Formula & Space group & System & Method & Cell parameter a [Å] & Volumetric mass density [g/cm³] & Average nearest-neighbor distance [Å] & Smallest first-neighbour distance of molybdenum [Å] & d$_{max}$ from Mo to its first coordination shell [Å] & Strain component in the direction normal to (111) [%] \\
\hline
cubic Mo$_4$MnGaSe$_8$ & F-43m, #216 & -3% (111) biaxial strain & PBEsol & 10.34 & 6.870 & 2.351 & 2.406 & 2.421 & 3.261 \\